Calculated properties

Formula  Symmetry  Case  Method  Remark  Result
HfW2O8  P-3m1  +0.8% biaxial strain in the (0001) plane  rVV10  doubtful: it relaxed to a cell whose proportions differ from the given one's by over 8%  energy relative to the unstrained cell 0.554 meV/atom; mean in-plane stress, positive in tension 0.670 GPa
27R-silicon carbide  -  uniaxially strained by +3% along [11̄00]  non-SCC DFTB (tight binding)  -  energy relative to the unstrained cell 11.56 meV/atom; uniaxial stress, positive in tension 10.58 GPa
wurtzite gallium phosphide  P6₃mc  +3.6% biaxial (101̄0) strain at constant perpendicular cell length  PET-OMAD-S (machine-learned potential)  -  energy relative to the unstrained cell 28.69 meV/atom; mean in-plane stress, positive in tension 5.869 GPa
CdZn₂SeTe₂  P2  uniaxially strained by -1.2% along [010]  LDA  -  energy relative to the unstrained cell 0.733 meV/atom; uniaxial stress, positive in tension -0.789 GPa
rutile GeO2  P42/mnm  +2% biaxial strain in the (110) plane  PBEsol  -  energy relative to the unstrained cell 14.16 meV/atom; mean in-plane stress, positive in tension 11.64 GPa
ZnCd₂Se₃  P3m1  ε = -3% along [0001], all other strain components zero  r2SCAN  -  energy relative to the unstrained cell 7.375 meV/atom; uniaxial stress, positive in tension -2.977 GPa
Be₅Pt  F4̄3m  strained +1.12% in shear between [001] and [110]  SevenNet-l3i5 (machine-learned potential)  -  energy relative to the unstrained cell 0.305 meV/atom; shear stress 0.984 GPa
tetragonal barium metaplumbate  -  (100) biaxial strain, ε = +1%  optPBE-vdW  -  energy relative to the unstrained cell 1.505 meV/atom; mean in-plane stress, positive in tension 1.636 GPa
NaBiHf2O6  Imm2  +2% uniaxial strain along [001], other dimensions held  vdW-DF3-opt1  -  energy relative to the unstrained cell 3.601 meV/atom; uniaxial stress, positive in tension 4.620 GPa
D022 Pd₃In  -  uniaxially strained by +0.75% along [110]  PET-OMat-S (machine-learned potential)  -  energy relative to the unstrained cell 0.248 meV/atom; uniaxial stress, positive in tension 0.624 GPa
Al2Tl2SSe3  P3m1  -3% biaxial strain in the (0001) plane  optPBE-vdW  -  energy relative to the unstrained cell 15.87 meV/atom; mean in-plane stress, positive in tension -3.700 GPa
Mg₃ZnO₄  Pmm2  (001) biaxial strain, ε = +1.5%  PET-OMat-S (machine-learned potential)  -  energy relative to the unstrained cell 2.675 meV/atom; mean in-plane stress, positive in tension 2.441 GPa
Sc3AlN4  I4/mmm  -1% biaxial strain in the (001) plane  PBEsol  -  energy relative to the unstrained cell 3.220 meV/atom; mean in-plane stress, positive in tension -4.742 GPa
Cd₅S₂Se₃  R3m  (0001) biaxial strain, ε = +0.5%  PBEsol  -  energy relative to the unstrained cell 0.376 meV/atom; mean in-plane stress, positive in tension 0.450 GPa
ScAgSe₂  R3m  ε = +3% along [0001], all other strain components zero  r2SCAN  -  energy relative to the unstrained cell 8.179 meV/atom; uniaxial stress, positive in tension 3.566 GPa
hexagonal zinc selenide  -  ε = +3% along [11̄00], all other strain components zero  PET-MAD-S 1.6 (machine-learned potential)  -  energy relative to the unstrained cell 6.218 meV/atom; uniaxial stress, positive in tension 2.863 GPa
Mg₂SSe  I4̄2d  (001) biaxial strain, ε = -2%  r2SCAN  -  energy relative to the unstrained cell 3.380 meV/atom; mean in-plane stress, positive in tension -1.127 GPa
VNi  P2₁/m  uniaxially strained by +0.8% along [010]  SevenNet-l3i5 (machine-learned potential)  -  energy relative to the unstrained cell 0.430 meV/atom; uniaxial stress, positive in tension 1.477 GPa
Ga₂SbS₄  I4/m  (001) biaxial strain, ε = +2.4%  mBEEF  -  energy relative to the unstrained cell 4.242 meV/atom; mean in-plane stress, positive in tension -0.203 GPa
In₅PAs₂Sb₂  Imm2  strained +2.4% in shear between [100] and [001]  PET-MAD-S 1.6 (machine-learned potential)  -  energy relative to the unstrained cell 1.762 meV/atom; shear stress 0.767 GPa
Be₃HgTe₄  P4̄3m  (110) biaxial strain, ε = -1.5%  LDA  -  energy relative to the unstrained cell 3.880 meV/atom; mean in-plane stress, positive in tension -1.727 GPa
V₂In  I4/mmm  (001) biaxial strain, ε = -2%  PET-MAD-S 1.6 (machine-learned potential)  -  energy relative to the unstrained cell 7.924 meV/atom; mean in-plane stress, positive in tension -4.056 GPa
AuPS₂  Pm  (100) biaxial strain, ε = +2%  optB86b-vdW  -  energy relative to the unstrained cell 5.875 meV/atom; mean in-plane stress, positive in tension 2.161 GPa
BeZn₄Se₃Te₂  Imm2  uniaxially strained by -1% along [010]  PBEsol  -  energy relative to the unstrained cell 0.598 meV/atom; uniaxial stress, positive in tension -0.824 GPa